First-principles data

a (10-10)-oriented GaCoY surface (space group P-62m, No. 189) (thickness t = 6.0 Å) was studied in SOGGA, where its electron work function equals 3.19 eV.
An atomically thin sheet of VMg2Br6 (space group C2/m, No. 12) (thickness of 2 layers) was studied in rev-vdW-DF2, where its ionization potential equals 4.89 eV.
Within HSE06, a substitutional Al impurity at the Cd site (AlCd) in ordered Mg0.5Cd0.25Zn0.25Te (space group Amm2, No. 38) (1 in every 4 substituted) (remark: doubtful) is found to have a substitution energy E_sub of 1.36 eV.
Within rVV10, ordered SrPb2I2.5Br3.5 (space group Pm, No. 6) is found to have an electron effective mass of 0.44 m_0.